First-principles data

crystal, space group, theory, result
GaMg3Pd4, I4/mmm, r2SCAN meta-GGA, orbital-resolved DOS at EF for Pd 4d (eV⁻¹ per Pd atom) 0.27; orbital-resolved DOS at EF for Ga 4s (eV⁻¹ per Ga atom) 0.092; orbital-resolved DOS at EF for Ga 4p (eV⁻¹ per Ga atom) 0.64
NaMgNpBr6, P-31c, r2SCAN+rVV10, saturation magnetization 0.17 T
Ce3Na3S8Th, R-3m, r2SCAN+rVV10, energy offset ΔE to the next same-spin valence band 0.00 eV; depth of the opposite-spin valence-band top below the VBM 0.03 eV
BBaCuS3, C2/m, r2SCAN meta-GGA, Ba-site Vzz 4.20 ×10²¹ V/m²; electric field gradient asymmetry η at the barium nucleus 0.60; magnitude of CQ(Ba) 24.0 MHz; highest Ba NQR frequency 12.7 MHz; Cu-site Vzz -10.0 ×10²¹ V/m²; electric field gradient asymmetry η at the copper nucleus 0.28
AgCaGa2Zn2, P-3m1, r2SCAN meta-GGA, shear modulus μ 34.3 GPa; E-modulus 87.2 GPa; Poisson's ratio 0.27; density 6.14 g/cm3; bulk modulus B 60.9 GPa; A^U 0.59
Ag2HgGeSe4, I-42m, r2SCAN+rVV10, "optical dielectric constant (real part, 633 nm) 7.9; dielectric loss factor ε″ at 633 nm wavelength 5.9"
YRhP, I41md, r2SCAN meta-GGA, Y-site Vzz -1.42 ×10²¹ V/m²; electric field gradient asymmetry η at the yttrium nucleus 0.81; Rh-site Vzz 11.7 ×10²¹ V/m²; electric field gradient asymmetry η at the rhodium nucleus 0.33; P-site Vzz 0.25 ×10²¹ V/m²; electric field gradient asymmetry η at the phosphorus nucleus 0.70
C24H22N4O6, P-1, r2SCAN+rVV10, Pugh's ratio B/G 2.32; longitudinal elastic wave velocity (vl) 4.17 km s⁻¹; shear sound velocity 2.18 km s⁻¹; mean sound velocity vm 2.44 km s⁻¹; T_Debye 350 K; minimum lattice thermal conductivity κ_min 1.1 W/(m·K)
AgGeSbO5, C2/c, r2SCAN meta-GGA, effective mass of electrons 0.32 mₑ
Al2CoRh, P4/mmm, r2SCAN meta-GGA, "mean ε2 over 800–2500 nm (interband only, no Drude term) 20"
C10H10Cl2CuN2, P21/c, r2SCAN+rVV10, mh at 4° to [001] 7.8 mₑ; hole effective mass along b 21 mₑ; mh at 4° to the (100) plane normal 34 mₑ
Si3Ti4V, I4/mcm, r2SCAN meta-GGA, atomic volume 14.7 Å^3/atom